Formula; Symmetry; System; Theory; Remark; Result
Li2HOI; Pnma; applied [100]–[010] shear of +5.4%; PBE; doubtful; "d_min(H–first shell) 0.981 angstrom; longest H bond length in the first coordination shell 0.981 angstrom"
Fe3Co2Ni7; Amm2; +2% [001] uniaxial strain; MACE-MPA-0 (machine-learned potential); -; atomic volume 11.3 Å^3/atom
Au2SnBi; P-6m2; -; r2SCAN; -; mean density of states in a window of roughly ±0.2 eV centred on E_F 0.408 states/eV per atom
SnGe3; P-3m1; +3% biaxial strain in the (0001) plane; PBE; -; atomic volume 28.5 Å^3/atom